r²SCAN run on TaC (tantalum(IV) carbide) in Fm3̄m, vacancy-mediated Na diffusion, on Ta's site, paired with a vacancy of Ta finished: sodium Bader net charge in the minimum-energy state = 0.80 e, m_Na, lowest-energy state = 0 Bohr magnetons, ground-state relaxation volume = -0.7 Å^3, shortest Na-C distance in the lowest-energy state = 2.30 Å